According to SevenNet-l3i5 (machine-learned potential), NaLiSe (No. 216) has a minimum optical phonon frequency ω_min at the Γ point (imaginary modes negative) of 180.7 cm^-1.
At the rev-vdW-DF2 level, an ultrathin sheet of 1T-HfS2 (No. 164) (number of layers: 1) shows an energy of cleavage of 0.42 J/m2.
According to PBE+D3(BJ), a sheet of 2H-WSSe (P63mc) (3 layers) has a hole effective mass (harmonic mean over directions) of 1.003 mₑ.
At the PBE level, V_{Si}^× (site 3 of 3) in GeSi3C3Sn (No. 160) (relative to the pure elements, supercell of 32 atoms) (remark: doubtful: it includes the strain energy of another functional's geometry) shows an E_f of -1.34 eV.
According to PBEsol, L12 NiAu3(111) surface (9.1 Å thick) has an average nearest-neighbor distance ⟨dNN⟩ of 2.721 Å, a z_max − z_min of the slab's atomic positions of 6.921 Å and a shortest nearest-neighbor distance of 2.676 Å.
At the PBEsol level, NaCl-type ScP shows a D(E) averaged from about 0.4 eV below to about 0.4 eV above EF of 0.146 states/eV per atom.
According to r2SCAN, a (11-20) film of AlCu (about 8 Å thick, with Sn for the outermost Al) (remark: doubtful) has a D(E) averaged from about 0.2 eV below to about 0.2 eV above EF of 0.322 states/eV per atom.
At the HSE06 level, V_{Si}^× (site 1 of 2) in GeSi5N8 (No. 82) (28-atom supercell) shows a computed maximum gap around the Fermi energy of 2.682 eV, a computed E_LUMO − E_HOMO of 1.472 eV, a total spin magnetic moment of the cell of 4 Bohr magnetons and a maximum site-projected spin moment of 0.553 Bohr magnetons.
At the PBEsol+D3 level, N substituting for O (site 3 of 8) in LiCuPO4 (P-1) (1 in 16) shows a total spin magnetic moment of the cell of 3 Bohr magnetons and a maximum site-projected spin moment of 0.565 Bohr magnetons.
At the r2SCAN+D3(BJ)-ATM level, an ultrathin sheet of GaTeCl (No. 58) (number of layers: 1) shows a valence band maximum below the vacuum level of 6.84 eV.
According to PBEsol, In_{Si} in Ge3Si (No. 31) (1/8 substitution) has a substitutional energy of 0.70 eV.
According to r2SCAN, the (001) surface of pyrite-type OsS2 (Pa-3) (8.4 Å film) has a surface energy of 1.49 J/m2.